ωB97X-D3(BJ) run on formation of NbCl4 and GeH3Cl from NbCl5 and GeH3 via gas-phase abstraction finished: Hirshfeld partial charge on the Nb atom of the first product = 0.67 e, length of the newly formed Ge–Cl bond in the second product = 2.15 angstrom, second-product Mayer bond order for the newly created Ge–Cl bond = 1.01, q_Hirshfeld(Ge) in product 2 = 0.33 e
ωB97X-D3(BJ) run on abstraction Nb(CH3)3Cl2(g) + O(g) → Nb(CH2)(CH3)2Cl2(g) + OH(g) (remark: a species has a lower, rearranged form) finished: Hirshfeld partial charge on the Nb atom of the first product = 0.76 e